First-principles data

Task: estimate the r2SCAN result for W4IrPtNi2Al8 (Fmm2).
Answer: volumetric mass density 10.62 g/cc, average nearest-neighbor distance ⟨d_NN⟩ 2.559 angstrom, lattice parameter along the a axis 5.526 angstrom, length of lattice vector b 8.839 angstrom, length of lattice vector c 18.64 angstrom and average W-site bond length (first coordination sphere) 2.849 angstrom

Q: What does rev-vdW-DF2 give for ZrSeTe (P3m1, #156)?
A: The cell volume per atom is 27.4 Å3/atom.